Calculated properties

MoTeS on PtSTe
functional: r2SCAN+rVV10 with HSE06 band edges
remark: this method failed a lab check: barrier for holes
valence-band offset (PtSTe minus MoTeS): 1.05 eV

MoTe2/MoSe2 heterobilayer
functional: r2SCAN+rVV10 with HSE06 band edges
remark: this method failed a lab check: barrier for holes
valence-band offset (MoSe2 minus MoTe2): -0.473 eV

WSSe/MoSe2 heterobilayer
functional: r2SCAN+rVV10 with HSE06 band edges
remark: this method failed a lab check: barrier for holes
valence-band offset (MoSe2 minus WSSe): -0.383 eV

MoSTe/WSe2 heterobilayer
functional: r2SCAN+rVV10 with HSE06 band edges
remark: this method failed a lab check: barrier for holes
valence-band offset (WSe2 minus MoSTe): -0.438 eV